Task: estimate the r²SCAN result for a (110)-oriented surface of NiBi (nickel bismuthide) in Cmcm (top layer Bi, then Ni).
Answer: tensile surface stress averaged over directions -1.2 N/m

Q: What does r²SCAN+U give for a (001)-oriented Ba₂MnTaO₆ surface in I4/mmm (top layer a half-occupied layer of Ba, then O)?
A: The moment within spheres of topmost atoms (Mn) is 3.19 μB.

Q: What does r²SCAN with HSE06 band edges give for a C_O center in gamma-bismuth triborate (Wyck. 4e, frac. coords [0.23, 0.58, 0.94])?
A: The unpaired electrons (charge +4) is 0.00, the unpaired electrons (charge +3) is 1, the unpaired electrons (charge +2) is 0.00, the unpaired electrons (charge -1) is 1 and the unpaired electrons (charge -2) is 0.00.

Task: estimate the r²SCAN with HSE06 band edges result for a Zn_Ca center in Ca₃Zn₃Te₂O₁₂ in Ia3̄d.
Answer: zero phonon line (electron capture at charge +1) 3.40 eV, relaxation energy (electron capture at charge +1) 1.12 eV, mean phonon energy (electron capture at charge +1) 53 meV, classical barrier to nonradiative capture (electron capture at charge +1) 1.16 eV, emission peak if radiative (electron capture at charge +1) 2.28 eV and emission width at 300 K (electron capture at charge +1) 0.65 eV

Task: estimate the r²SCAN result for a random alloy of Al0.867Mn0.133As in F-43m.
Answer: energy of formation -0.54 eV per atom

Q: What does r²SCAN+rVV10 with HSE06 band edges give for a Vac_Cs center in Cs₃AsS₄ (cesium tetrathioarsenate) in Pnma (on the 4c site with fractional coordinates (0.16, 0.25, 0.09)) (remark: further charges may be stable)?
A: The unpaired electrons (charge 0) is 1 and the unpaired electrons (charge -1) is 0.00.

Task: estimate the r²SCAN result for dilute-limit Ca incorporation in TbRhZn in Pnma (remark: it replaces Tb; with a chemical potential of -1.43 eV for the replaced atom).
Answer: heat of solution from its element -0.54 eV

Q: What does r²SCAN give for a (110)-oriented Ca₄InO₅ surface in I4/m (top layer a half-occupied layer of InO, then CaO)?
A: The work function is 3.35 eV.

Q: What does r²SCAN with HSE06 band edges give for an Al_Hf center in rutile hafnium oxide (remark: further charges may be stable)?
A: The emission width at 300 K (electron capture at charge 0) is 0.72 eV.

Q: What does r²SCAN give for a nearest-neighbor Ca_Al–Y_Al pair in w-aluminum nitride?
A: The lowest energy found relative to the nearest pair (charge -1, 4.37 Å apart) is -0.16 eV.

Q: What does r²SCAN on a learned potential's paths give for Mn vacancy diffusion in MnPt (platinum manganese) in P4/mmm (path: the easiest)?
A: The migration barrier is 1.31 eV.

Task: estimate the r²SCAN result for the (010) surface of Ca8Ga2Al in C2/m (ending in Ca8Ga2Al over Ca8Ga2Al).
Answer: outer atoms move out from slab middle (Al) -0.10 Å and outer atoms move out from slab middle (Ga) -0.42 Å

Task: estimate the r²SCAN with HSE06 band edges result for a Cr_Sc center in ScTiSbO₆ in P3̄1c.
Answer: transition level above valence band (+3/+2) 1.05 eV, transition level below conduction band (+3/+2) 3.38 eV, transition level above valence band (+2/+1) 1.08 eV, transition level below conduction band (+2/+1) 3.35 eV, transition level above valence band (+1/0) 1.48 eV and transition level below conduction band (+1/0) 2.96 eV

Task: estimate the HSE06 result for a (100)-oriented BaCu₂Te₂ surface in Pnma (top layer Ba, then Te, from the bulk band edges).
Answer: ionization potential 3.84 eV

Q: What does r²SCAN with HSE06 band edges give for a F_S center in SrCa₅S₆ in C2/m (Wyckoff site 8j, x = 0.24, y = 0.33, z = 0.75, optimal growth conditions for forming the defect)?
A: The formation energy with Fermi level at valence band top (charge +1) is -2.19 eV, the formation energy with Fermi level at valence band top (charge 0) is 1.19 eV and the formation energy with Fermi level at valence band top (charge -1) is 5.25 eV.

Q: What does r²SCAN give for a random solid solution of Zr₀.₇₆₇Sc₀.₂₃₃Si in Cmcm?
A: The energy of formation is -0.95 eV per atom.